[DFT (r2SCAN)] SrNi₂Si (Pmmn, #59): strontium electric field gradient (Vzz) = -10.1 ×10²¹ V/m², EFG asymmetry parameter η at the Sr site = 0.09, magnitude of e²qQ/h at the Sr site = 74.5 MHz, highest-frequency Sr NQR line = 12.4 MHz, nickel electric field gradient (Vzz) = 5.67 ×10²¹ V/m², EFG asymmetry parameter η at the Ni site = 0.28
[DFT (r2SCAN)] HfCu₂Ga₃ (Cmmm, #65): hafnium electric field gradient (Vzz) = -5.34 ×10²¹ V/m², EFG asymmetry parameter η at the Hf site = 0.02, magnitude of e²qQ/h at the Hf site = 435 MHz, highest-frequency Hf NQR line = 93.3 MHz, copper electric field gradient (Vzz) = 2.10 ×10²¹ V/m², EFG asymmetry parameter η at the Cu site = 0.02
[r2SCAN+rVV10] RbLiTiCl6 (P312): rubidium electric field gradient (Vzz) = -3.38 ×10²¹ V/m², EFG asymmetry parameter η at the Rb site = 0.00, magnitude of e²qQ/h at the Rb site = 10.9 MHz, highest-frequency Rb NQR line = 5.46 MHz, lithium electric field gradient (Vzz) = 0.00 ×10²¹ V/m², titanium electric field gradient (Vzz) = -0.25 ×10²¹ V/m²
[DFT (r2SCAN)] ScTiNiSi₂ (C2/m, #12): scandium electric field gradient (Vzz) = -1.46 ×10²¹ V/m², EFG asymmetry parameter η at the Sc site = 0.12, magnitude of e²qQ/h at the Sc site = 7.74 MHz, highest-frequency Sc NQR line = 1.66 MHz, titanium electric field gradient (Vzz) = 3.34 ×10²¹ V/m², EFG asymmetry parameter η at the Ti site = 0.96
[DFT (r2SCAN)] La₂YAg₅ (I4/mmm, #139): lanthanum electric field gradient (Vzz) = -10.3 ×10²¹ V/m², EFG asymmetry parameter η at the La site = 0.00, magnitude of e²qQ/h at the La site = 51.2 MHz, highest-frequency La NQR line = 11.0 MHz, yttrium electric field gradient (Vzz) = -1.46 ×10²¹ V/m², EFG asymmetry parameter η at the Y site = 0.00
[DFT (r2SCAN)] CaNi₂Si (Cmcm, #63): calcium electric field gradient (Vzz) = -2.96 ×10²¹ V/m², EFG asymmetry parameter η at the Ca site = 0.93, magnitude of e²qQ/h at the Ca site = 2.92 MHz, highest-frequency Ca NQR line = 0.568 MHz, nickel electric field gradient (Vzz) = 3.88 ×10²¹ V/m², EFG asymmetry parameter η at the Ni site = 0.62
[r2SCAN+rVV10] Na₂CeCdSe₄ (P2/m, #10): cerium electric field gradient (Vzz) = 4.68 ×10²¹ V/m², EFG asymmetry parameter η at the Ce site = 0.77, cadmium electric field gradient (Vzz) = 4.28 ×10²¹ V/m², EFG asymmetry parameter η at the Cd site = 0.38
[DFT (r2SCAN)] Y₄Ni₄In (C2/m, #12): indium electric field gradient (Vzz) = 6.41 ×10²¹ V/m², EFG asymmetry parameter η at the In site = 0.26, magnitude of e²qQ/h at the In site = 120 MHz, highest-frequency In NQR line = 19.8 MHz
[DFT (r2SCAN)] GdPt2Si2 (P4/nmm): gadolinium electric field gradient (Vzz) = 4.80 ×10²¹ V/m², EFG asymmetry parameter η at the Gd site = 0.01, magnitude of e²qQ/h at the Gd site = 147 MHz, highest-frequency Gd NQR line = 73.7 MHz
[DFT (r2SCAN)] La2Rh3AgSb4 (P-4m2): lanthanum electric field gradient (Vzz) = -2.25 ×10²¹ V/m², EFG asymmetry parameter η at the La site = 0.53, magnitude of e²qQ/h at the La site = 11.2 MHz, highest-frequency La NQR line = 2.33 MHz, silver electric field gradient (Vzz) = -1.22 ×10²¹ V/m², EFG asymmetry parameter η at the Ag site = 0.00
[DFT (r2SCAN)] 2H-AuAlO₂ (P6₃/mmc, #194): aluminum electric field gradient (Vzz) = 1.38 ×10²¹ V/m², EFG asymmetry parameter η at the Al site = 0.00, magnitude of e²qQ/h at the Al site = 4.89 MHz, highest-frequency Al NQR line = 1.47 MHz, oxygen electric field gradient (Vzz) = 5.52 ×10²¹ V/m², EFG asymmetry parameter η at the O site = 0.00
[DFT (r2SCAN)] Sr₄CaTa₃O₁₂ (Im3̄m, #229): strontium electric field gradient (Vzz) = -0.48 ×10²¹ V/m², EFG asymmetry parameter η at the Sr site = 0.00, magnitude of e²qQ/h at the Sr site = 3.52 MHz, highest-frequency Sr NQR line = 0.587 MHz, calcium electric field gradient (Vzz) = 0.00 ×10²¹ V/m², tantalum electric field gradient (Vzz) = -54.2 ×10²¹ V/m²